Computed values

We ran r²SCAN on an O atom (bonded to 3 Ga; 3.19 Å from the defect) at an O vacancy (charge 0; the missing O was bonded to 1 In, 2 Ga and 1 Zn; nearest metals Ga at 1.5 Å, Zn at 1.8 Å, In at 2.3 Å, Ga at 2.8 Å and Zn at 3.1 Å) in amorphous InGaZnO_x (In/Ga/Zn molar ratio 1/4/1) (remark: such values missed their lab check; a learned potential made the glass) and found that its quadrupole coupling C_Q of ¹⁷O is 4.75 MHz and its field-gradient asymmetry η is 0.56.

When an O atom (bonded to 4 Zn; 3.41 Å from the defect) at an O vacancy with one H 2.1 Å away (charge -1; as H on metal; the missing O was bonded to 1 Ga and 2 Zn; the metals nearest to the vacant site are Ga at 1.5 Å, Zn at 1.6 Å, Zn at 1.9 Å, Ga at 3.3 Å and Zn at 3.4 Å) in amorphous InGaZnO_x (In/Ga/Zn molar ratio 1/1/4) is calculated with LAK on r2SCAN geometries (remark: such values missed their lab check; a learned potential made the glass; it may ionize in a larger cell; metals trap two of the electrons, and in HSE06 such forms are almost never as stable as charge +1), the quadrupole coupling C_Q of ¹⁷O is 1.51 MHz.

When an O atom (bonded to 2 In and 1 Ga; 2.38 Å from the defect) at interstitial H (charge -1; as a hydroxyl; nearest metals Ga at 2.4 Å, Ga at 2.5 Å, Ga at 2.8 Å, In at 2.9 Å and In at 3.2 Å) in amorphous InGaO_x (In/Ga = 1/2) is calculated with HSE06 on r2SCAN geometries (remark: such values missed their lab check; a learned potential made the glass; metals trap two of the electrons, and in HSE06 such forms are almost never as stable as charge +1; includes a lasting rearrangement of the glass), the quadrupole coupling C_Q of ¹⁷O is 5.67 MHz.

When an O atom (bonded to 2 In and 3 Zn at 1.97 to 2.61 Å) in amorphous In-Zn oxide (In:Zn = 5:1) (defect-free, quenched sample 5) is calculated with LAK on r2SCAN geometries (remark: such values missed their lab check; a learned potential made the glass), the quadrupole coupling C_Q of ¹⁷O is 1.22 MHz.

We ran r²SCAN on an O atom (bonded to 4 In; 2.82 Å from the defect) at an O vacancy holding two H (charge +2; as one H on metal and a hydroxyl; the missing O was bonded to 4 In; nearest metals In at 2.2 Å, In at 2.2 Å, In at 2.2 Å, In at 2.7 Å and In at 3.8 Å) in amorphous InGaO_x (In/Ga = 3/1) (remark: such values missed their lab check; a learned potential made the glass) and found that its quadrupole coupling C_Q of ¹⁷O is -3.22 MHz and its field-gradient asymmetry η is 0.51.

When an O atom (bonded to 1 In, 1 Ga and 1 Zn; to 2 In, 1 Ga and 1 Zn without the defect; 2.90 Å from the defect) at interstitial H (charge -1; as H on metal; nearest metals Zn at 1.7 Å, In at 1.9 Å, In at 2.2 Å, In at 2.8 Å and In at 3.2 Å) in amorphous In-Ga-Zn oxide (In:Ga:Zn = 3:1:2) is calculated with LAK on r2SCAN geometries (remark: such values missed their lab check; a learned potential made the glass; usually not the lowest form at this charge), the quadrupole coupling C_Q of ¹⁷O is 2.49 MHz.

When an O atom (bonded to 4 Zn at 1.96 to 2.02 Å) in amorphous GaZnO_x (Ga/Zn = 1/5) (quenched, defect-free, sample ID 7) is calculated with r2SCAN with semicore states (remark: such values missed their lab check; a learned potential made the glass), the quadrupole coupling C_Q of ¹⁷O is -2.46 MHz.

When an O atom (bonded to 2 In and 2 Ga at 1.87 to 2.47 Å) in amorphous InGaO_x (In/Ga = 2/1) (quenched, defect-free, sample ID 3) is calculated with LAK on r2SCAN geometries (remark: such values missed their lab check; a learned potential made the glass; the sign means little, as η is near 1), the quadrupole coupling C_Q of ¹⁷O is -3.21 MHz.

When an O atom (of a hydroxyl; neighbours Ga at 1.82 Å (which has 4 O), Ga at 2.04 Å (4 O); H at 0.979 Å; 0.98 Å from the defect) at interstitial H (charge -1; as a hydroxyl; nearest metals Ga at 2.4 Å, Ga at 2.6 Å, Ga at 3.0 Å, Ga at 3.4 Å and Ga at 3.4 Å) in amorphous Ga2O3 is calculated with HSE06 on r2SCAN geometries (remark: such values missed their lab check; a learned potential made the glass; metals trap two of the electrons; includes a lasting rearrangement of the glass; the sign means little, as η is near 1), the quadrupole coupling C_Q of ¹⁷O is 7.55 MHz and the field-gradient asymmetry η is 0.89.

When an O atom (bonded to 1 In, 2 Ga and 1 Zn; 3.41 Å from the defect) at an O vacancy (charge 0; the missing O was bonded to 1 In, 1 Ga and 2 Zn; nearest metals Ga at 1.3 Å, Zn at 1.8 Å, Zn at 1.9 Å, In at 2.4 Å and In at 3.3 Å) in amorphous InGaZnO_x (In/Ga/Zn molar ratio 2/3/1) is calculated with HSE06 on r2SCAN geometries (remark: such values missed their lab check; a learned potential made the glass; the sign means little, as η is near 1), the quadrupole coupling C_Q of ¹⁷O is 2.97 MHz.

We ran r2SCAN with semicore states on an O atom (bonded to 4 In at 2.07 to 2.38 Å) in glassy In₂O₃ (quenched, defect-free, sample ID 6) (remark: such values missed their lab check; a learned potential made the glass) and found that its quadrupole coupling C_Q of ¹⁷O is 2.82 MHz.

We ran r2SCAN with semicore states on an O atom (bonded to 2 In and 2 Zn at 2.03 to 2.12 Å) in amorphous InGaZnO_x (In/Ga/Zn molar ratio 1/3/6) (quenched, defect-free, sample ID 6) (remark: such values missed their lab check; a learned potential made the glass) and found that its quadrupole coupling C_Q of ¹⁷O is 2.64 MHz.